DFT results

Q: What does r2SCAN meta-GGA give for HgIn$_{4}$Ge$_{4}$Si$_{5}$As$_{6}$ in Cc?
A: The ε$_{elec}$ from r2SCAN is 15.12.

Q: What does r2SCAN meta-GGA give for Ta$_{2}$Ru$_{2}$SnTe in I-42d?
A: The ε$_{elec}$ from r2SCAN is 18.29.

Task: estimate the r2SCAN meta-GGA result for ordered BeTe$_{0.25}$Se$_{0.75}$ in Pmn2$_{1}$.
Answer: ε$_{elec}$ from r2SCAN 5.94

Task: estimate the r2SCAN meta-GGA result for Zn2TiGeN4 in I-4.
Answer: ε$_{elec}$ from r2SCAN 6.52

Q: What does r2SCAN meta-GGA give for Li$_{2}$SrSn$_{2}$Te$_{4}$ in R-3m?
A: The ε$_{elec}$ from r2SCAN is 9.95.

Task: estimate the r2SCAN meta-GGA result for KInH$_{4}$ in Pnma.
Answer: ε$_{elec}$ from r2SCAN 2.86

Task: estimate the r2SCAN meta-GGA result for aluminium tantalate (AlTaO$_{4}$) in P2/c.
Answer: ε$_{elec}$ from r2SCAN 4.25

Task: estimate the r2SCAN meta-GGA result for tetragonal gamma-lithium aluminum oxide.
Answer: ε$_{elec}$ from r2SCAN 2.61

Task: estimate the r2SCAN meta-GGA result for Cu2Cd2Zn5GeS10 in Pmm2.
Answer: ε$_{elec}$ from r2SCAN 7.99

Q: What does r2SCAN meta-GGA give for Cs$_{2}$Cd$_{3}$S$_{4}$ in Ibam?
A: The ε$_{elec}$ from r2SCAN is 4.46.

Q: What does r2SCAN meta-GGA give for Mg$_{5}$Ta$_{4}$O$_{15}$ in P3?
A: The ε$_{elec}$ from r2SCAN is 4.19.

Task: estimate the r2SCAN meta-GGA result for ZnGaSbTe in Pmm2.
Answer: ε$_{elec}$ from r2SCAN 10.90